phonons alone in r2SCAN, at 300 K gives Th2NiC2 (I4/mmm) a mean free path of electrons at 300 K in r2SCAN of 15.9 nm.